- GaN (gallium mononitride) in P63mc, #186, (10-10) cleavage through a layer of substitutional P on N sites, wurtzite phase, P areal density 1.51 nm⁻², i.e. 1 per 4 in-plane primitive cells, no net charge, cleavage between atomic layers separated by 1.84 Å, mixed Ga/N termination on each side: r2SCAN+rVV10 on r2SCAN geometries (remark: not checked against measurements) E_seg per P atom (bulk → relaxed cleavage surface, negative values weaken cohesion) -2.18 eV, relative change in relaxed work of separation with respect to the pure crystal -12.8 %, relaxed W_sep (total for the two surfaces) 3.60 J m-2
- Fe (elemental iron) in Im-3m, #229, (100) cleavage through a layer of substitutional P on Fe sites, Γ_P = 3.22 nm⁻² (1 per 4 primitive 2D cells), cell charge q = 0, cleaved between atomic planes spaced by 1.39 Å: PBEsol (remark: this method missed its lab check) E_seg per P atom (bulk → relaxed cleavage surface, negative values weaken cohesion) -1.13 eV, relative change in relaxed work of separation with respect to the pure crystal -9.4 %